[r2SCAN+rVV10] CrV5F24 [P-1]: mean atomic volume = 11.9 Å3/atom
[r2SCANh] Ca17HgSb6(BO3)6 [P31m, No. 157]: mean atomic volume = 18.4 Å3/atom
[r2SCAN] Sc14Al5Hf2N12 [Pmma, No. 51]: mean atomic volume = 13.4 Å3/atom
[r2SCANh] Lu2Se3 [R-3c, No. 167]: mean atomic volume = 27.1 Å3/atom
[r2SCAN] NaSc(CO3)2 [R-3, No. 148]: mean atomic volume = 11.0 Å3/atom
[PBEsol] Hf3In2C2 [P-3m1, No. 164]: mean atomic volume = 17.1 Å3/atom
[r2SCAN+rVV10] CsRbIn2Sb2Te2 [P-1]: mean atomic volume = 39.9 Å3/atom
[r2SCAN+U+rVV10] LiNi2ScO4 [Cmmm, No. 65]: mean atomic volume = 9.4 Å3/atom